Computed values

With vdW-DF2, we obtain for Te substituting for Po in Sr2MgPoO6 in C2/m (1 in 4) a computed HOMO-LUMO energy gap ΔE$_{HL}$ of 1.425 eV.
Calculations on Te substituting for I in AgCu2I4 in I-4 (1 in 20) with DFT (LDA) yield an electronic DOS in a window of about ±0.4 eV centered on the Fermi energy of 0.741 states/eV per atom.
With r2SCAN+SOC, we obtain for a neutral vacancy on the zinc sublattice (site 1 of 2) in BiZn$_3$Pd$_{12}$ in P4/mmm (pure-element reservoirs, 32-atom supercell) (remark: doubtful: it includes the strain energy of another functional's geometry) a ΔE$_f$ of 2.44 eV.
With DFT-HSE06, we obtain for Nb substituting for Ta in TiTaMo2 in P4/mmm (1 in 8) an electronic DOS in a window of about ±0.4 eV centered on the Fermi energy of 1.028 states/eV per atom.
Calculations on the (101) surface plane of PdCoZr$_4$ in P4/mcc (8.3 Å slab) with DFT-PBEsol yield a work function of 3.63 eV.
Calculations on a neutral vacancy on the aluminum sublattice in AlCo$_3$Ti$_2$ in P4/mmm (24-site supercell) with PBEsol+DMFT yield a largest persistent d-electron local moment in the paramagnet of 0.500 μB and a max. d-shell μ$_{inst}$ of 1.607 μB.
Calculations on a substitutional hafnium impurity at the copper site in B2 CuPd in Pm-3m (6.25% Hf doping) with DFT-r2SCAN (remark: doubtful: the average over energy may be far from the value at the Fermi level itself, and can even change the other way) yield an electronic DOS in a window of about ±0.4 eV centered on the Fermi energy of 0.423 states/eV per atom.
With DFT-HSE06, we obtain for a neutral vacancy on the gallium sublattice (site 3 of 3) in Ga$_4$N$_3$P in Pmn2$_1$ (pure-element reservoirs, 32-atom supercell) (remark: doubtful: it includes the strain energy of another functional's geometry) a ΔE$_f$ of 6.20 eV.
Calculations on a neutral tellurium-on-selenium antisite defect (site 2 of 2) in Ge$_6$S$_3$Se$_2$Te in Cm (pure-element reservoirs, 36-atom supercell) with DFT-r2SCAN (remark: doubtful: it includes the strain energy of another functional's geometry) yield a ΔE$_f$ of 0.61 eV.
With HSE06+D3(BJ), we obtain for a neutral vacancy on the tantalum sublattice in TaHfTiSe$_6$ in P1 (36-site supercell) an electronic DOS in a window of about ±0.4 eV centered on the Fermi energy of 0.191 states/eV per atom.
With DFT-PBEsol, we obtain for Co2Pt3NiCu2 in P-1 a length of lattice vector a of 2.663 angstrom, a b-axis length of 4.440 angstrom, a lattice parameter c of 9.091 angstrom, a density of 14.64 g/cm^3, a mean nearest-neighbour (NN) spacing of 2.520 angstrom and an average distance from Cu to its 12 nearest neighbors of 2.657 angstrom.
Calculations on a substitutional aluminum impurity at the indium site (10-fold site) in In$_6$SrBa$_4$ in P-6m2 (1-in-18 replacement) with DFT-HSE06 yield an electronic DOS in a window of about ±0.4 eV centered on the Fermi energy of 0.588 states/eV per atom.
Calculations on a neutral vacancy on the nitrogen sublattice (next to 4 Hf and 2 Sc) in Hf$_3$ScN$_2$ in P-3m1 (pure-element reservoirs, 36-atom supercell) with DFT-PBEsol yield a ΔE$_f$ of 4.10 eV.
With r2SCAN+SOC, we obtain for a substitutional potassium impurity at the strontium site in RhRuSrP$_2$ in I-4m2 (1-in-5 replacement) an electronic DOS in a window of about ±0.4 eV centered on the Fermi energy of 0.271 states/eV per atom.
Calculations on a substitutional manganese impurity at the ruthenium site in RuCrTa$_2$ in Fm-3m (1-in-8 replacement) with TM yield an electronic DOS in a window of about ±0.4 eV centered on the Fermi energy of 0.417 states/eV per atom.
With PBEsol+DMFT, we obtain for a substitutional tin impurity at the niobium site in NbCrCN in R3m (1-in-7 replacement) a largest persistent d-electron local moment in the paramagnet of 2.192 μB and a max. d-shell μ$_{inst}$ of 2.698 μB.
With DD-r2SCANH, we obtain for AlIn$_4$P$_4$As in Imm2 a computed largest spacing between adjacent energy levels near the Fermi level of 1.692 eV and a computed HOMO-LUMO energy gap ΔE$_{HL}$ of 1.692 eV.
Calculations on the (100) surface plane of TiMgO$_3$ in P-1 (5.0 Å slab) with HISS yield a computed band gap E$_g$ of 5.99 eV. Experiment gives bulk TiMgO3 (geikielite, R-3) a band gap of 3.7 eV.
Calculations on ordered W$_{0.5}$Mo$_{0.5}$Rh in Pmm2 with TM yield an electronic DOS in a window of about ±0.4 eV centered on the Fermi energy of 0.784 states/eV per atom.
Calculations on quaternary Heusler SnCoFeTi with DFT-r2SCAN yield an electronic DOS in a window of about ±0.4 eV centered on the Fermi energy of 0.709 states/eV per atom, a near-E$_F$ spin polarization of 1.68 % and a max. atomic spin moment m$_s$ of 1.232 μB.
With HSE06@PBE, we obtain for a freestanding sheet of ordered GeS$_{0.5}$Se$_{0.5}$ in Pmc2$_1$ (2-layer slab) (remark: doubtful) an electron affinity (EA) of 3.33 eV.
Calculations on the (001) surface plane of PdRa$_2$O$_3$ in Immm (13.5 Å slab) with r2SCAN+D3(BJ)-ATM yield an electron affinity (EA) of 1.80 eV.
Calculations on a substitutional phosphorus impurity at the selenium site (5-fold site) in Fe$_2$KRbSe$_4$ in C2 (1-in-16 replacement) with DFT-PBEsol yield a substitutional energy of 1.24 eV.
Calculations on Ni4In2SnBi5 in P-42m with DFT (LDA) yield an electronic DOS in a window of about ±0.4 eV centered on the Fermi energy of 0.568 states/eV per atom.